Calculated properties

| compound | symmetry | theory | remark | D(E) averaged from about 0.2 eV below to about 0.2 eV above EF [states/eV per atom] |
|---|---|---|---|---|
| InSnSb2 | R-3m | DFT-LDA | doubtful | 0.537 |